Calculated properties

* O vacancy near the SiO2/strained-Si0.5Ge0.5(001) interface, strain set by Si, site with bonds to 2 Si in the amorphous SiO2 layer, 2.7 Å from interface 1, EF at the top of the Si0.5Ge0.5 valence band, with respect to O2 molecules: HSE (remark: one site in one model; not converged with the cell's size; not checked against measurements) defect formation energy in charge state +2 9.42 eV
* CH2CHCH on the (111) surface of rhodium precovered with 9.9 oxygen atoms per nm², 1.01 nm² of surface per periodic cell: rev-vdW-DF2 (remark: this method missed its lab check on clean surfaces; the layer rearranges into a higher form than its reference, and a lower one may exist; the search may have missed a lower arrangement of the layer) E_f (vs. CH4(g), H2(g)) 3.58 eV, ΔE_ads relative to the clean surface (positive = weaker adsorption) 1.31 eV